Calculated properties

thermal ALD of Ir on Ir(100) from Ir(acac)(CO)2, then B2H6, doses: 10 Pa for 2 s then 100 Pa for 10 s, with 5 s purges, acac: acetylacetonate | a mean-field microkinetic model on rev-vdW-DF2 (worse than guessing on published processes) (remark: this model missed its lab check; the model has no sink for the precursor's carbon, so any that stays limits growth; saturation is unsure, as dense layers rebuild the surface; no growth of Ir, with solid B6O favoured; that may be false, as this functional puts deposition too far uphill) | net Ir growth per cycle (100 °C): 0.00 atoms/nm²